First-principles data

Crystal	Space group	System	Theory	Result
Ga6N2P3As	P3m1	+2% biaxial strain in the (0001) plane	MACE-MPA-0 (machine-learned potential)	lowest Γ-point phonon frequency excluding acoustic modes (imaginary reported as negative) 41.00 cm⁻¹
InGaB2N4	I-42m	-	PET-OMat-S (machine-learned potential)	lowest Γ-point phonon frequency excluding acoustic modes (imaginary reported as negative) 194.0 cm⁻¹; orientation-averaged phonon thermal conductivity at 300 K 24.70 W m⁻¹ K⁻¹; κ_L perpendicular to c at 300 K 25.08 W m⁻¹ K⁻¹; κ_L along the c axis at 300 K 23.95 W m⁻¹ K⁻¹; average κ_L at 300 K (isotopically pure) 25.08 W m⁻¹ K⁻¹
SnGe	P-3m1	at 1 GPa	PBEsol	lowest Γ-point phonon frequency excluding acoustic modes (imaginary reported as negative) 30.30 cm⁻¹
LaIrCuZn	R3m	-	PBEsol	lowest Γ-point phonon frequency excluding acoustic modes (imaginary reported as negative) 73.24 cm⁻¹
NaCu₂	Fd3̄m	-	HSE06	lowest Γ-point phonon frequency excluding acoustic modes (imaginary reported as negative) 113.8 cm⁻¹
CdMgS2	Pmn21	+2.4% uniaxial strain along [001]	r2SCAN+D3(BJ)-ATM	lowest Γ-point phonon frequency excluding acoustic modes (imaginary reported as negative) 47.56 cm⁻¹; average electronic part of the relative permittivity 4.521; orientationally averaged refractive index in the long-wavelength limit 2.126
Hf₂NbZn	P4/mmm	-	HSE06	lowest Γ-point phonon frequency excluding acoustic modes (imaginary reported as negative) 97.18 cm⁻¹
Sc3Ga2N5	C2/m	-	PET-MAD-S 1.6 (machine-learned potential)	lowest Γ-point phonon frequency excluding acoustic modes (imaginary reported as negative) 79.98 cm⁻¹